Simulation summary

V_Ga near the Al$_{2}$O$_{3}$/In$_{0.5}$Ga$_{0.5}$As(001) interface with As termination, in In$_{0.5}$Ga$_{0.5}$As, 2.4 Å off interface 2, lower face (001) of In$_{0.5}$Ga$_{0.5}$As terminated by As against Al$_{2}$O$_{3}$, bonded to 4 As | TASK (remark: one site in one model; a metastable level in HSE06; not converged with the cell's size; the same calculation in HSE06 missed its lab check) | transition level above valence band of In0.5Ga0.5As (-2/-3) 0.41 eV